DFT results

formula, space group, case, functional, remark, result
Hg5Te4S, #160, hole-type charge carriers, r2SCAN + spin-orbit coupling, "The undoped crystal's own electrons and holes change the coefficient by 10 μV/K or more up to 10¹⁹ per cm³ at 300 K, up to 10²⁰ at 600 K and up to 10²⁰ at 900 K, and the second set's often at heavier doping and lower temperature too. Those values, of which some even have their sign reversed, hang on the gap, and on giving electrons and holes the same relaxation time. r2SCAN usually makes a gap too narrow", "Seebeck coefficient (1e+18 cm⁻³ doping, 900 K) -2 μV/K"
Ta2Pt3Se8, #55, "Eu dopant on a Pt site (EuPt), site 2a at 0 0 0", DD-RSH-CAM, -, charge-state transition level (+/0) referenced to the VBM 1.00 eV; charge-state transition level (+/0) under the CBM 0.19 eV
Zr3NiPt2Zn3, #189, -, r2SCAN meta-GGA, -, Pt-site Vzz 30.9 ×10²¹ V/m²; Pt-site field-gradient asymmetry parameter 0.00
SrMnOSe, #11, -, r2SCAN + spin-orbit coupling, -, mL(Mn) with the spin axis along [1 0 0.65] 0.013 μB; orbital moment μL of Mn for b-axis magnetisation 0.009 μB
Sc2VIr5B2, #127, -, r2SCAN meta-GGA, -, B-site Vzz -0.29 ×10²¹ V/m²; absolute value of the nuclear quadrupole coupling constant of boron 0.282 MHz; position of the highest-frequency peak in the boron NQR spectrum 0.152 MHz
Be2GeSiAs4, I-4, As vacancy, DD-RSH-CAM, -, charge-state transition level (+/0) referenced to the VBM 0.36 eV; charge-state transition level (+/0) under the CBM 0.92 eV; charge-state transition level (0/-) referenced to the VBM 0.92 eV; charge-state transition level (0/-) under the CBM 0.37 eV
SrIrBN, P4/nmm, -, r2SCAN meta-GGA, -, Ir-site Vzz 14.9 ×10²¹ V/m²; Ir-site field-gradient asymmetry parameter 0.00
CaSbTe2F, P4/nmm, 121Sb Mössbauer spectrum, r2SCAN+rVV10, -, e²qQ for Sb 1.53 mm/s; Sb-site Vzz -3.48 ×10²¹ V/m²
Lu2Ru0.5Sn1.5O7, #227, substitutionally disordered alloy, HSE06 hybrid DFT, -, theoretical energy gap 2.4 eV
CoIrAl2, #225, -, r2SCAN + spin-orbit coupling, -, m_orb(Co) for M ∥ c -0.002 μB; m_orb(Ir) for M ∥ c 0.005 μB; cobalt orbital moment m_orb for S ∥ a 0.035 μB; iridium orbital moment m_orb for S ∥ a 0.010 μB
SrIrGa2, #59, -, r2SCAN meta-GGA, -, Ir-site Vzz 6.74 ×10²¹ V/m²; Ir-site field-gradient asymmetry parameter 0.28
Al10Ge2O19, #36, -, r2SCAN meta-GGA, -, Fröhlich coupling constant α for electrons 2.49; e⁻ polaron binding energy 214 meV; electron effective mass including polaronic renormalisation 1.3 mₑ
Pbca PdSe2(001) on Pnma LaYO3(100), -, -, r2SCAN+rVV10 with HSE06 band edges, this method missed its lab check, conduction band discontinuity ΔEc (positive if higher in PdSe2) -3.63 eV
MnAsF2, #11, -, r2SCAN+U+rVV10, -, largest sphere-integrated spin magnetic moment 4.26 μB
Nb5Ir, #65, 193Ir Mössbauer spectrum, r2SCAN meta-GGA, -, quadrupole splitting ΔEQ of Ir 4.29 mm/s; Ir-site Vzz 27.6 ×10²¹ V/m²; Ir-site field-gradient asymmetry parameter 0.21
K3Ta(O2)4, #121, electron carriers, HSE06 + spin-orbit coupling, -, "(PF/τ)_max (300 K, abs(S) ≥ 100 μV/K) 7.2 ×10¹⁰ W/(m K² s)"
Li3Ce3PaS8, #166, -, r2SCAN shifted to the HSE06 gap, -, theoretical absorption threshold measured from the band-gap energy 0.11 eV; direct absorption edge (α = 10 μm⁻¹) 1.63 eV; absorption coefficient at 589 nm from direct transitions 3.3 per μm; photovoltaic efficiency limit of a 0.5 μm film from direct optical transitions 28.4 %
Ag2TcBr4F2, #2, -, r2SCAN+rVV10, -, total magnetic moment per atom 0.0 Bohr magnetons per atom
Ag2AuGa2, #15, 197Au Mössbauer spectrum, r2SCAN meta-GGA, -, quadrupole splitting ΔEQ of Au 1.49 mm/s; Au-site Vzz 13.4 ×10²¹ V/m²; Au-site field-gradient asymmetry parameter 0.52
FeAuBr4, #112, -, r2SCAN+U+rVV10, -, Au-site Vzz -1.56 ×10²¹ V/m²; Au-site field-gradient asymmetry parameter 0.00; absolute value of the nuclear quadrupole coupling constant of gold 20.7 MHz; position of the highest-frequency peak in the gold NQR spectrum 10.3 MHz
NbIrP, #189, 193Ir Mössbauer spectrum, r2SCAN meta-GGA, -, quadrupole splitting ΔEQ of Ir -2.22 mm/s; Ir-site Vzz -14.3 ×10²¹ V/m²; Ir-site field-gradient asymmetry parameter 0.21
YMnIn5, #123, -, r2SCAN + spin-orbit coupling, -, m_orb(Mn) for M ∥ c -0.003 μB; yttrium orbital moment m_orb for S ∥ a -0.011 μB; manganese orbital moment m_orb for S ∥ a 0.011 μB
cubic perovskite BaRuO3, -, -, r2SCAN meta-GGA, -, magnon stiffness constant D 342 meV Å²; exchange stiffness A 4.6 pJ/m
MnGe2, #12, -, r2SCAN + spin-orbit coupling, -, magnetic anisotropy energy density 0.097 MJ/m³; E_MAE 0.029 meV per magnetic atom
Y5AuZn4, P4/mmm, -, r2SCAN meta-GGA, -, Au-site Vzz -8.80 ×10²¹ V/m²; Au-site field-gradient asymmetry parameter 0.00; absolute value of the nuclear quadrupole coupling constant of gold 116 MHz; position of the highest-frequency peak in the gold NQR spectrum 58.2 MHz
Rb6Co3Cl14, #1, -, r2SCAN+U+rVV10 shifted to the HSE06 gap, -, refractive index at 589 nm nearly normal to the bc plane 1.84; refractive index at 9° from [001] at a wavelength of 589 nm 1.89; RI at 589 nm (vibration direction 22° from b) 1.94
Mg2RhSi, #194, -, r2SCAN meta-GGA, -, daylight transmission at 10 nm thickness 27 %
ZnS, P63mc, holes, r2SCAN + spin-orbit coupling, -, "Seebeck coefficient (1e+18 cm⁻³ doping, 600 K) 676 μV/K; Seebeck coefficient (1e+19 cm⁻³ doping, 600 K) 478 μV/K"
CsNiIrBr6, #149, 193Ir Mössbauer spectrum, r2SCAN+rVV10, -, quadrupole splitting ΔEQ of Ir 0.34 mm/s; Ir-site Vzz 2.21 ×10²¹ V/m²; Ir-site field-gradient asymmetry parameter 0.00
EuIr2Si2, #139, -, r2SCAN meta-GGA, -, absolute value of the nuclear quadrupole coupling constant of iridium 8.64 MHz; position of the highest-frequency peak in the iridium NQR spectrum 4.45 MHz
Na4VSe4, #137, -, r2SCAN + spin-orbit coupling, -, magnetic anisotropy energy density 0.035 MJ/m³; E_MAE 0.049 meV per magnetic atom
orthorhombic YF3, #62, "Co_{i} migration, triply positive", r2SCAN meta-GGA, "only the highest hops were relaxed with spin polarisation; At the saddle of hop 3 the triplet is lower still, by 0.06 eV, so the defect may change its spin there; At the saddle of hop 2 the triplet is lower still, by 0.12 eV, so the defect may change its spin there; If the spin changes on the way, to 4 unpaired electrons, the barrier in r2SCAN could be as low as 2.11 eV", migration barrier at least along [0 1 0] 2.52 eV